Calculated properties

α-cristobalite SiO<sub>2</sub>(101) surface with 4.9 single silanol groups per nm², band of the bend of OH bonded to Si (mixed with the Si-O stretch of OH bonded to Si; motion of the slab's own bonds; the higher in wavenumber of 2 such; 2 modes per cell) at the reacting site before the step O-SiMe3* + MoO2Cl2 → O-MoO2Cl* + SiMe3Cl (earlier: SiMe3(NMe2) binds at O-H and loses NMe2 as HNMe2), 1.6 nm² per periodic cell; GGA-PBEsol (remark: not checked against measurements); surface-normal component of the infrared intensity per cell: 11 km/mol